crystal & symmetry & system & method & remark & result \\
\hline
hexagonal La₂O₃ & P-3m1 & oxygen self-interstitial, total spin moment of 1 μB in the +1 charge state and 0 μB in the 0 charge state & HISS & one charge is never the lowest (negative U); the carrier changes its orbital on the way; from an extrapolated curve; such barriers missed their lab check, and real ones can be far lower & classical electron-capture energy barrier from the crossing of the configuration-coordinate curves, initial charge +1 2.45 eV \\
m-HfO₂ & - & scandium-copper pair (Sc_Hf–Cuᵢ), total spin moment of 1 μB in the -1 charge state and 0 μB in the -2 charge state & r2SCAN & one charge is never the lowest (negative U); such barriers missed their lab check, and real ones can be far lower & classical electron-capture energy barrier from the crossing of the configuration-coordinate curves, initial charge -1 0.03 eV; electron capture barrier from Marcus theory (initial charge state -1) 0.03 eV \\
beta-Si3N4 & P63/m & Tc on Si's site, net spin 0 μB at charge -1 and 1 μB at charge -2 & DD-r²SCAN & a lower electronic state was found; the carrier changes its orbital on the way; from an extrapolated curve; such barriers missed their lab check, and real ones can be far lower & classical electron-capture energy barrier from the crossing of the configuration-coordinate curves, initial charge -1 0.23 eV \\
c-Si & - & boron-silicon pair (B_Si–Siᵢ), total spin moment of 1 μB in the 0 charge state and 0 μB in the -1 charge state & r2SCAN & one charge is never the lowest (negative U); from an extrapolated curve; such barriers missed their lab check, and real ones can be far lower & classical thermal barrier for hole capture from the 1D configuration-coordinate model, starting charge state -1 0.18 eV \\
monoclinic Ga₂O₃ & - & nitrogen-vacancy pair (N_O–Vac_O), 4-fold Ga-coordinated O site (mean distance 2.01 Å) and 3-fold Ga-coordinated O site (mean distance 1.87 Å), total magnetic moment 0 μB for q = +3 and 1 μB for q = +2 & DD-r²SCAN & a lower electronic state was found; the pair isn't bound at some charges; the host also self-traps holes; such barriers missed their lab check, and real ones can be far lower & classical thermal barrier for hole capture from the 1D configuration-coordinate model, starting charge state +2 0.28 eV \\
4H-SiC & - & chlorine-fluorine pair (Cl_C–Fᵢ), C(h) site, total magnetization 1 μ_B (q = +1) and 0 μ_B (q = 0) & r2SCAN & depends on the cell's size; such barriers missed their lab check, and real ones can be far lower & classical electron-capture energy barrier from the crossing of the configuration-coordinate curves, initial charge +1 0.13 eV; electron capture barrier from Marcus theory (initial charge state +1) 0.04 eV \\
anatase TiO2 & I41/amd & Zn on Ti's site, net spin 2 μB at charge +2 and 1 μB at charge +1 & HISS & the same atoms are lower as another defect; the host also self-traps holes; from an extrapolated curve; such barriers missed their lab check, and real ones can be far lower & classical thermal barrier for hole capture from the 1D configuration-coordinate model, starting charge state +1 0.03 eV; Marcus hole-capture barrier, q = +1 0.03 eV \\
bixbyite In2O3 & Ia-3 & N on O's site next to interstitial H, net spin 0 μB at charge +2 and 1 μB at charge +1, in a metastable form at charge +2 & HISS & one charge is never the lowest (negative U); a lower electronic state was found; one vibration describes it poorly; the host also self-traps holes; such barriers missed their lab check, and real ones can be far lower & classical thermal barrier for hole capture from the 1D configuration-coordinate model, starting charge state +1 0.34 eV \\
CuAu-type InGaAs₂ & - & rhodium at the gallium position, total spin moment of 1 μB in the +1 charge state and 2 μB in the 0 charge state & HSE06 & the spin is unsure; such barriers missed their lab check, and real ones can be far lower & classical electron-capture energy barrier from the crossing of the configuration-coordinate curves, initial charge +1 0.11 eV; electron capture barrier from Marcus theory (initial charge state +1) 0.11 eV; Marcus hole-capture barrier, q = 0 0.02 eV \\
alpha-quartz SiO₂ & - & oxygen divacancy (Vac_O–Vac_O), total spin moment of 0 μB in the +2 charge state and 1 μB in the +1 charge state & HISS & one charge is never the lowest (negative U); an unsure charge correction; the carrier changes its orbital on the way; such barriers missed their lab check, and real ones can be far lower & classical thermal barrier for hole capture from the 1D configuration-coordinate model, starting charge state +1 1.50 eV; Marcus hole-capture barrier, q = +1 0.89 eV \\
cubic CaF₂ & Fm-3m & sodium at the calcium position, total spin moment of 1 μB in the 0 charge state and 0 μB in the -1 charge state & HISS & from an extrapolated curve; such barriers missed their lab check, and real ones can be far lower & classical thermal barrier for hole capture from the 1D configuration-coordinate model, starting charge state -1 0.05 eV; Marcus hole-capture barrier, q = -1 0.13 eV \\
hexagonal GaN & - & germanium-vacancy pair (Ge_Ga–Vac_Ga), total spin moment of 1 μB in the -1 charge state and 0 μB in the -2 charge state & HSE06 & from an extrapolated curve; such barriers missed their lab check, and real ones can be far lower & classical thermal barrier for hole capture from the 1D configuration-coordinate model, starting charge state -2 1.20 eV \\
sapphire (Al₂O₃) & - & silicon at the aluminum position, total spin moment of 0 μB in the +1 charge state and 1 μB in the 0 charge state & r2SCAN & one charge is never the lowest (negative U); from an extrapolated curve; such barriers missed their lab check, and real ones can be far lower & classical electron-capture energy barrier from the crossing of the configuration-coordinate curves, initial charge +1 0.45 eV; electron capture barrier from Marcus theory (initial charge state +1) 0.43 eV; Marcus hole-capture barrier, q = 0 1.90 eV \\
rhombohedral LaAlO₃ & - & iron at the aluminum position, total spin moment of 4 μB in the +1 charge state and 5 μB in the 0 charge state & HSE06 & the carrier changes its orbital on the way; such barriers missed their lab check, and real ones can be far lower & classical electron-capture energy barrier from the crossing of the configuration-coordinate curves, initial charge +1 1.52 eV; electron capture barrier from Marcus theory (initial charge state +1) 2.34 eV; Marcus hole-capture barrier, q = 0 0.01 eV \\
rock-salt MgO & - & nitrogen at the oxygen position, total spin moment of 1 μB in the +4 charge state and 0 μB in the +3 charge state & HSE06 & it has rearranged away from the named sites; an unsure charge correction; such barriers missed their lab check, and real ones can be far lower & classical thermal barrier for hole capture from the 1D configuration-coordinate model, starting charge state +3 0.31 eV; Marcus hole-capture barrier, q = +3 0.30 eV \\
wurtzite ZnO & P6₃mc & sulfur-vacancy pair (S_O–Vac_O), net spin moment: 0 μB for charge +2, 1 μB for charge +1, metastable defect configuration for charge +1 & DD-r²SCAN & one charge is never the lowest (negative U); such barriers missed their lab check, and real ones can be far lower & classical thermal barrier for hole capture from the 1D configuration-coordinate model, starting charge state +1 0.31 eV \\
bixbyite Y₂O₃ & - & hafnium at the yttrium position, Y site, CN = 6 (O), d_avg = 2.28 Å, M = 1 μB (q = 0), 0 μB (q = -1), metastable at q = -1 & r2SCAN & a lower electronic state was found; one charge would lose its carrier to a band; such barriers missed their lab check, and real ones can be far lower & classical electron-capture energy barrier from the crossing of the configuration-coordinate curves, initial charge 0 0.26 eV; electron capture barrier from Marcus theory (initial charge state 0) 0.26 eV \\
HfZrO₄ & Pc & tantalum-hydrogen pair (Ta_Hf–Hᵢ), total spin moment of 0 μB in the +2 charge state and 1 μB in the +1 charge state & HSE06 & one charge is never the lowest (negative U); the pair isn't bound at some charges; from an extrapolated curve; such barriers missed their lab check, and real ones can be far lower & classical electron-capture energy barrier from the crossing of the configuration-coordinate curves, initial charge +2 0.03 eV \\
zinc-blende CdTe & F-43m & Os on Cd's site, net spin 2 μB at charge 0 and 3 μB at charge -1 & r2SCAN & the spin is unsure; such barriers missed their lab check, and real ones can be far lower & classical electron-capture energy barrier from the crossing of the configuration-coordinate curves, initial charge 0 0.03 eV; electron capture barrier from Marcus theory (initial charge state 0) 0.03 eV; Marcus hole-capture barrier, q = -1 1.22 eV \\
monoclinic InGaZnO₄ & P2/m & oxygen-oxygen pair (Oᵢ–Oᵢ), ordered cations, spin moment of 1 μB in the -1 charge state and 0 μB in the -2 charge state & DD-r²SCAN & one charge is never the lowest (negative U); the pair isn't bound at some charges; from an extrapolated curve; such barriers missed their lab check, and real ones can be far lower & classical thermal barrier for hole capture from the 1D configuration-coordinate model, starting charge state -2 0.55 eV \\
cubic ZnSe & - & zinc vacancy defect, total spin moment of 1 μB in the -1 charge state and 0 μB in the -2 charge state & HSE06 & such barriers missed their lab check, and real ones can be far lower & classical electron-capture energy barrier from the crossing of the configuration-coordinate curves, initial charge -1 1.18 eV \\
sinoite (Si₂N₂O) & - & cobalt at the silicon position, total spin moment of 6 μB in the +1 charge state and 5 μB in the 0 charge state & DD-r²SCAN & from an extrapolated curve; such barriers missed their lab check, and real ones can be far lower & classical thermal barrier for hole capture from the 1D configuration-coordinate model, starting charge state 0 0.03 eV \\
monoclinic ZrO₂ & P2₁/c & nitrogen interstitial, net spin moment: 0 μB for charge +1, 1 μB for charge 0, metastable defect configuration for charge +1 & DD-r²SCAN & a lower electronic state was found; one charge is never the lowest (negative U); one vibration describes it poorly; the host also self-traps holes; such barriers missed their lab check, and real ones can be far lower & classical thermal barrier for hole capture from the 1D configuration-coordinate model, starting charge state 0 0.17 eV \\